First-principles data

We ran DFT (r2SCAN) on Sc4Co3Al16 (space group P4/mmm) and found that its volume is 16.2 Å³/atom.

When La2InGa2 (space group C2/m) is calculated with DFT (r2SCAN), the volume is 26.5 Å³/atom.